DFT results

Within r2SCAN+U, Na2Ni(CO3)2 [R-3] is found to have an ab-plane hole mass of 3.5 m₀ and a c-axis hole effective mass of 10 m₀.

La₂Ni₄Sb₃As [P4̄m2, no. 115] was studied in r²SCAN, where its Sb 5s orbital occupancy per atom equals 1.5, its centroid of the occupied Sb 5s PDOS (EF = 0) equals -10.10 eV, its Sb 5p orbital occupancy per atom equals 3.6, its centroid of the occupied Sb 5p PDOS (EF = 0) equals -3.69 eV, its As 4s orbital occupancy per atom equals 1.7 and its centroid of the occupied As 4s PDOS (EF = 0) equals -11.40 eV.

SrCaCd₂O₄ [Cmmm, no. 65] was studied in r²SCAN, where its magnitude of e²qQ/h at the Ca site equals 0.761 MHz, its max. NQR freq. (Ca) equals 0.154 MHz, its electric field gradient Vzz at Cd equals -1.80 ×10²¹ V/m² and its asymmetry parameter η of the Cd EFG tensor equals 0.50.

Within r²SCAN, CoIr6Ga5 [Immm] is found to have a net magnetization of 0.2 μ_B/atom.

Within HSE, Li3CrO4 [P212121] is found to have a calculated band-gap energy of 2.4 eV.

C₇H₁₃IO₅ [C2, no. 5] was studied in r2SCAN+rVV10 shifted to the HSE06 gap, where its refractive index for 589 nm light polarised parallel to the b-axis equals 1.66, its refractive index (589 nm, 3° from c) equals 1.68 and its index of refraction at 589 nm approximately perpendicular to the bc-plane equals 1.82.

RhGe₂ [C2/m, no. 12] was studied in r²SCAN, where its colour parameter L* equals 77, its a* coordinate in CIELAB color space equals 0.00, its b* (CIELAB color) equals 1 and its C*ab equals 1.

PbGa₂NpCl₈ [P2/m, no. 10] was studied in r2SCAN+rVV10, where its calculated band-gap energy equals 1.1 eV.

Co2AuS4 [Fd-3m] was studied in r²SCAN, where its compression modulus equals 123 GPa.

Within r2SCAN+rVV10, KGdMgTe₃ [Cmcm, no. 63] is found to have a conduction-band effective mass along c of 13 m₀ and an electron effective mass along a of 22 m₀.

Within r²SCAN, La₇CoAu₂ [C2/c, no. 15] is found to have a mean La Bader volume of 28.1 Å³, a mean Co Bader volume of 23.7 Å³ and a mean Au Bader volume of 35.4 Å³.

V6Fe5Co [Immm] was studied in r²SCAN, where its stiffness coefficient c44 equals 103 GPa, its stiffness coefficient c55 equals 68.3 GPa and its stiffness coefficient c66 equals 103 GPa.

SrCu₂Ga₂ [I4/mmm, no. 139] was studied in r²SCAN, where its electric field gradient Vzz at Sr equals 2.68 ×10²¹ V/m², its asymmetry parameter η of the Sr EFG tensor equals 0.00, its magnitude of e²qQ/h at the Sr site equals 19.8 MHz, its max. NQR freq. (Sr) equals 3.29 MHz, its electric field gradient Vzz at Cu equals -1.12 ×10²¹ V/m² and its asymmetry parameter η of the Cu EFG tensor equals 0.00.

Hg₃FeO₂F₆ [R3̄m, no. 166] was studied in r2SCAN+U+rVV10, where its bandgap calculated with spin–orbit coupling (SOC) equals 0.00 eV.

Within r²SCAN, URu₂Al₁₀ [Cmcm, no. 63] is found to have a DOS(EF) of 0.36 per eV per atom.

Within r²SCAN, La₂NiRh₃Ge₄ [P4̄m2, no. 115] is found to have a calculated band-gap energy of 0.0 eV.

C₂H₆N₃O₄PS [Cc, no. 9] was studied in r2SCAN+rVV10, where its O 2p orbital occupancy per atom equals 5.0, its mean energy of the filled oxygen 2p states measured from the valence band edge equals -3.20 eV, its N 2p orbital occupancy per atom equals 3.6, its mean energy of the filled nitrogen 2p states measured from the valence band edge equals -5.31 eV, its S 3p orbital occupancy per atom equals 3.8 and its mean energy of the filled sulfur 3p states measured from the valence band edge equals -3.50 eV.

Zr₄CoP [P4/mcc, no. 124] was studied in r²SCAN, where its DOS(EF) equals 0.88 per eV per atom.

Within r²SCAN, bcc arsenic is found to have a reflectivity (450 nm) of 83 %, a reflectivity (550 nm) of 85 %, a reflectivity (633 nm) of 83 % and a reflectivity (650 nm) of 83 %.

Within r²SCAN, CaAg₂V₄O₁₂ [P4/nbm, no. 125] is found to have a conduction-band effective mass of 6.70 m₀.

Mg₇Zn₂ [P3̄m1, no. 164] was studied in r²SCAN, where its reflectivity (450 nm) equals 88 %, its reflectivity (550 nm) equals 87 %, its reflectivity (633 nm) equals 87 % and its reflectivity (650 nm) equals 87 %.

Within HSE, Ce(IO3)4 [P42/n] is found to have a calculated band-gap energy of 3.1 eV.

Within r²SCAN, CaHfO3 [P4/mbm] is found to have a Hf 5d orbital occupancy per atom of 1.8, a mean energy of the filled hafnium 5d states measured from the valence band edge of -3.06 eV, an O 2p orbital occupancy per atom of 5.1 and a mean energy of the filled oxygen 2p states measured from the valence band edge of -1.95 eV.

Within r²SCAN, Ti₅V₇ [P3̄m1, no. 164] is found to have a net magnetization of 0.0 μ_B/atom.

Within r²SCAN, Ag₃Zn₅ [Cmmm, no. 65] is found to have a colour parameter L* of 85, an a* coordinate in CIELAB color space of 0.00, a b* (CIELAB color) of -1 and a C*ab of 1.

AgSb₂As [P4mm, no. 99] was studied in r²SCAN, where its ρλ along the worst axis equals 16.9 ×10⁻¹⁶ Ω m².

Na₃Mn₂NpSe₆ [C2/m, no. 12] was studied in r²SCAN, where its largest spin magnetic moment in an atom-centered sphere equals 4.22 μ_B.

Sr₂PdRhO₆ [C2/m, no. 12] was studied in r²SCAN, where its Bader partial charge averaged over Sr sites equals 1.62 e, its Bader partial charge averaged over Pd sites equals 0.99 e, its Bader partial charge averaged over Rh sites equals 1.89 e and its Bader partial charge averaged over O sites equals -1.02 e.

Ba₃Rh₂Hg₂ [C2/m, no. 12] was studied in r²SCAN, where its N(EF) including spin-orbit coupling equals 0.74 per eV per atom.

Rb₂C₆O₄Br₂·2H₂O [P2₁/c, no. 14] was studied in r2SCAN+rVV10 shifted to the HSE06 gap, where its static refractive index n(0) equals 1.86, its high-frequency dielectric constant equals 3.45, its refractive index at 589 nm equals 2.00, its optical birefringence (λ → ∞) equals 0.466, its double refraction for 589 nm light equals 0.598 and its optical absorption edge at 1 μm⁻¹ (direct transitions only) equals 2.34 eV.

Within r²SCAN, Ti₃CSe₃ [P2₁/m, no. 11] is found to have a DOS(EF) of 0.29 per eV per atom.

Within r²SCAN, Zr3ZnN [Pm-3m] is found to have a Zr 4d orbital occupancy per atom of 3.0, a centroid of the occupied Zr 4d PDOS (EF = 0) of -2.21 eV, a Zn 3d orbital occupancy per atom of 9.9, a centroid of the occupied Zn 3d PDOS (EF = 0) of -7.08 eV, a N 2p orbital occupancy per atom of 4.1 and a centroid of the occupied N 2p PDOS (EF = 0) of -5.30 eV.